Simulation summary

compound	symmetry	system	method	remark	shortest interatomic distance from Ge in the bulk crystal (charge state +1) [Å]	net charge on the germanium atom from Löwdin population analysis, for the bulk defect with total charge +1 [e]
InP	F-43m	Ge on In's site at the P core of the Lomer edge dislocation, Burgers vector 1/2⟨110⟩, line along ⟨110⟩, glide plane (001), core structure: 5/7 ring, one defect per 16.7 Å of line	DFT-r2SCAN	the crystal between the cell's cores is strongly sheared	2.38	0.35
BAs	F-43m	Ge on B's site at the As core of the 30° Shockley partial, Burgers vector 1/6⟨112⟩, line along ⟨110⟩, glide plane (111), core structure: glide set, with its core atoms paired along the line, one defect per 13.5 Å of line	DFT-r2SCAN	-	2.32	0.14